GGA-PBEsol run on Co (Fm-3m), adsorbed atomic C on the (111) surface, unreconstructed, with the B step (close-packed, with a triangular microfacet), on the vicinal (332) surface with terraces 11.3 Å wide, one C per 7.3 Å of step, with C at the step, bonded to 1 Co of the step's foot, 2 Co of the terrace and 2 Co of the step's edge finished: local magnetic moment on C = 0.1 μ_B
ωB97X-D3(BJ) run on InF3 + TiCl4 → InClF2 + TiCl3F (gas-phase ligand exchange) finished: length of the newly formed In–Cl bond in the first product = 2.27 Å, MBO(In–Cl) for the new bond in the first product = 1.09, charge on In in the first product from Hirshfeld population analysis = 0.87 e, r_Ti–F (new bond in product 2) = 1.73 Å, Ti–F Mayer bond order in the second product (new bond) = 1.03, partial atomic charge of titanium in the second product (Hirshfeld method) = 0.52 e
HSEsol run on B1 magnesia, complex of B replacing Mg and Li replacing Mg, global-minimum configuration found for each charge state (remark: the supercell may bias an open shell's anisotropy; not checked against measurements) finished: minimum dE_f/dε over defect orientations for biaxial tensile strain in the (001) plane, q = +1, E_F at the VBM = -21 meV/%, upper bound over defect orientations of the formation energy change per unit tensile biaxial strain in the (001) plane, charge +1, Fermi level at VBM = -15 meV/%, strain sensitivity of the defect formation energy under [110] uniaxial tensile stress, signed minimum over orientations (q = +1, Fermi level at VBM) = -38 meV/%, strain coefficient of the formation energy (tension positive) for uniaxial loading along [110] with free lateral relaxation, most positive over orientations, charge +1, Fermi level at E_V = 23 meV/%
HSE run on alpha-aluminium oxide, complex of C replacing Al and Zn replacing Al, global-minimum configuration found for each charge state (remark: the supercell may bias an open shell's anisotropy; not checked against measurements) finished: dE_f/dε_∥ ((001) biaxial strain, tension positive, charge state -1, E_F = E_VBM) = -97 meV/%, strain sensitivity of the defect formation energy under [100] uniaxial tensile stress, signed minimum over orientations (q = -1, Fermi level at VBM) = -42 meV/%, strain coefficient of the formation energy (tension positive) for uniaxial loading along [100] with free lateral relaxation, most positive over orientations, charge -1, Fermi level at E_V = -19 meV/%
CCSD(T)//ωB97X-D3(BJ) run on gas-phase dissociative electron attachment e⁻ + PPhCl2 → PCl2 + Ph⁻ (remark: not checked against measurements) finished: 0 K thermochemical threshold energy = 2.34 eV
LC-ωPBE-D3(BJ)/SMD//B3LYP-D4 run on aqueous cleavage of the Si-O bond of Si(OH)3-OAs(OH)2 (a cluster model of arsenic-doped oxide) by water (helped by NH3), with 3 extra explicit water molecules and 1 M etchant, via an associative route (remark: this method missed its lab check) finished: largest free energy barrier at 25 °C measured from the reactants or any preceding minimum = 57.5 kJ mol⁻¹, per-bond log10 TST rate (rate in s⁻¹) for 1 M etchant at T = 25 °C = 2.7
r2SCAN ΔSCF on r2SCAN+rVV10 geometries run on bare Ti(0001), surface Ti atom (bonded to H and 9 Ti; level with the adsorbate-free surface's top heavy atom; one of 2 alike) beside reacted MeOH (split into CH3O (on Ti) and H (on Ti)), coverage 0.84 per nm² (remark: its lab check passed, but had no case like this; other products may be lower) finished: Ti 2p3/2 binding energy (referenced to the Fermi level, calibrated to one measured line) = 453.66 eV, binding energy offset of the titanium 2p3/2 photoemission peak from the substrate's own peak = -0.07 eV, Ti 2p3/2 XPS shift due to initial-state effects, measured from the substrate's own peak = 0.07 eV, final-state relaxation term in BE(Ti 2p3/2) − BE(substrate Ti 2p3/2) = -0.14 eV
optB88-vdW//rev-vdW-DF2 run on the reaction N2H4* → NH2NH* + H* on Rh(211) precovered with 1.7 (EtCp) per nm², 1.78 nm² cell (remark: not checked against measurements) finished: surface reaction energy ΔE, each adsorbate in its own cell = -0.36 eV